Simulation summary

Fe$_5$Co$_6$Al(001) surface (I4/mmm) by r2SCAN meta-GGA => γ$_{surf}$ 2.72 J/m^2